First-principles data

Q: What does r²SCAN+rVV10//rev-vdW-DF2 give for the elementary step Ru(cyclo[C(CH2CH2)CHCHCHCHCH])(CH2CHCHCH2)(ads) → Ru(CH2CHCHCH2)(ads) + cyclo[C(CH2CH2)CHCHCHCHCH](ads) on the Ru(10-15) surface (remark: this method puts whole depositions too far uphill; a bond is so stretched that an adsorbate may be little more than its pieces)?
A: The reaction energy for separately adsorbed reactants and products is -0.60 eV.

Task: estimate the RPBE//rev-vdW-DF2 result for H* + BF* → B* + HF* on Mo(321) (remark: not checked against measurements).
Answer: reaction energy for separately adsorbed reactants and products 1.64 eV